DFT results

r2SCAN, from the optical spectrum predicts that TaNb2VTe8 (space group P-3m1) has a plasma frequency of the Drude term of 3.02 eV. r2SCAN+rVV10, from the optical spectrum gives ZrTi3As2 (space group #107) a plasma frequency of the Drude term of 3.54 eV. r2SCAN, from the optical spectrum predicts that LaMnPN (space group P4/nmm) has a plasma frequency of the Drude term of 2.15 eV. r2SCAN, from the optical spectrum predicts that Cr4Ga2CN (space group #164) has a plasma frequency of the Drude term of 1.89 eV. r2SCAN, from the optical spectrum gives Sr4Pt (space group #64) a plasma frequency of the Drude term of 1.99 eV. r2SCAN, from the optical spectrum predicts that Fe5Al4Si (space group #12) (wavelength: 633, thickness: 10) has a plasma frequency of the Drude term of 3.30 eV. r2SCAN, from the optical spectrum gives CdSbAs (space group #160) a plasma frequency of the Drude term of 6.27 eV. r2SCAN, from the optical spectrum predicts that TiW (space group #65) has a plasma frequency of the Drude term of 6.88 eV.